Calculated properties

1. intermetallic Ni2AgSn [Ama2, orthorhombic], (1 0 0) slab, 4.4 Å slab: DFT-r2SCAN work function 4.53 eV
2. Pd4Cu5 [Immm], (010) surface, 8.0 Å film: r²SCAN+SOC work function 4.62 eV
3. VMn3Te8 (vanadium manganese telluride), 2D form: optB88-vdW work function 4.95 eV
4. Zr2PtGe2 (zirconium platinum germanide) [P4/mbm, tetragonal], (1 0 0) slab, 9.8 Å slab: HISS work function 3.48 eV
5. Ti6N2O [P-31m], (10-10) surface, 13.4 Å film: HISS work function 2.91 eV
6. intermetallic Mg8AuAl2 [Immm, orthorhombic], (0 0 1) slab, 7.1 Å slab: r²SCAN+rVV10 work function 4.07 eV
7. intermetallic Nb5Ru [P4/mmm, tetragonal], (1 1 0) slab, 9.1 Å slab: DFT-r2SCAN work function 4.41 eV
8. intermetallic NiCuAl2 [Fm-3m, cubic], (1 1 0) slab, 4.1 Å slab: DFT-PBEsol (remark: doubtful) work function 4.76 eV